crystal & symmetry & system & method & mean isomer shift δ with respect to NpAl$_2$ [mm/s] \\
\hline
Rb$_2$Np$_3$RuO$_{12}$ & P-1, No. 2 & 237Np Mössbauer spectroscopy & r2SCAN meta-GGA & -58 \\
K$_2$NiNp$_3$O$_{12}$ & P-1, No. 2 & 237Np Mössbauer spectroscopy & r2SCAN meta-GGA & -71 \\
Tl2AcNp3O12 & C2/m & 237Np Mössbauer spectrum & r2SCAN meta-GGA & -66 \\
Cs$_2$PaNp$_3$O$_{12}$ & P-1, No. 2 & 237Np Mössbauer spectroscopy & r2SCAN meta-GGA & -52 \\
Fr4Np3Si4O17 & C2/m & 237Np Mössbauer spectrum & r2SCAN meta-GGA & -27 \\
NpH$_3$ (neptunium trihydride) & Cmc2$_1$, No. 36 & 237Np Mössbauer spectroscopy & r2SCAN meta-GGA & 17 \\
Rb$_2$KNp$_2$O$_7$ & P-1, No. 2 & 237Np Mössbauer spectroscopy & r2SCAN meta-GGA & -46 \\